First-principles data

- SrMg3In2 (space group C2/m): r2SCAN meta-GGA Im ε_inter at ħω = 0.5 eV 42, Im ε_inter at ħω = 0.75 eV 40, Im ε_inter at ħω = 1 eV 34, Im ε_inter at ħω = 1.25 eV 28, Im ε_inter at ħω = 1.5 eV 26, Im ε_inter at ħω = 2 eV 23
- Zr3ZnGa3 (space group C2/m, monoclinic): r2SCAN meta-GGA Im ε_inter at ħω = 0.5 eV 78, Im ε_inter at ħω = 0.75 eV 38, Im ε_inter at ħω = 1 eV 24, Im ε_inter at ħω = 1.25 eV 21, Im ε_inter at ħω = 1.5 eV 20, Im ε_inter at ħω = 2 eV 17
- SrZn2Al4 (space group Cmmm, orthorhombic): r2SCAN meta-GGA Im ε_inter at ħω = 3 eV 15, Im ε_inter at ħω = 5 eV 2.5
- Sc4NiPd2Ag (space group R-3m, rhombohedral): r2SCAN meta-GGA Im ε_inter at ħω = 0.5 eV 39, Im ε_inter at ħω = 0.75 eV 13, Im ε_inter at ħω = 1 eV 14, Im ε_inter at ħω = 1.25 eV 9.4, Im ε_inter at ħω = 1.5 eV 5.9, Im ε_inter at ħω = 2 eV 6.8